Simulation summary

[r2SCAN+rVV10] AlN(0001), with NH2 on three in four of the top Al atoms and NH3 on the rest, carrying the product of Mo(CO)6 → Mo(CO)5* + CO, H2 adsorbed, 1.00 nm² supercell (remark: the polar slab has an unscreened field): minimum distance between hydrogen atoms of the molecule and surface hydrogen atoms = 2.68 Å, Bader net charge of the adsorbate = 0.00 e
[r2SCAN+rVV10] amorphous Si3N4 with 4.3 NH2 and 4.3 NH per nm², methoxo(methyl)bis(methylcyclopentadienyl)hafnium adsorbed on a full inhibitor layer of butanal (bound by butanal → C4H8O*; 0.9 per nm²), 1.16 nm² cell (remark: one patch of a glass that a learned potential made; the slab has a lower form): minimum distance between hydrogen atoms of the molecule and surface hydrogen atoms = 2.03 Å, vertical position of the precursor's Hf atom relative to the topmost non-hydrogen atom of the unperturbed layer, positive above = -1.3 Å, Bader net charge of the adsorbate = -0.01 e
[r2SCAN+rVV10] a-TiO2 (4.1 OH/nm²), bis(cyclopentadienyl)dihydridomolybdenum adsorbed, 1.46 nm² supercell (remark: one patch of a glass that a learned potential made): minimum distance between hydrogen atoms of the molecule and surface hydrogen atoms = 1.47 Å, largest relative Mo–C bond length change (elongation) in the adsorbed molecule = 3 %, Bader net charge of the adsorbate = 0.15 e